Simulation summary

1. Na5H3F2 [C2/m]: rev-vdW-DF2 hole effective mass (harmonic mean over directions) 1.206 m0